Computed values

At the LDA level, GaAl₃P₂As₂ (R3m, rhombohedral) shows a calculated minimum vertical band gap of 1.426 eV. Measurements on unstrained SiC (cubic, F-43m) find a smallest direct gap of 6.0 eV (300 K). According to DD-RSH-CAM, 33R-SiC (-1.5% biaxial strain in the (0001) plane) (remark: doubtful: the result may have an error that comes from the set-up or the analysis) has a calculated minimum vertical band gap of 5.493 eV.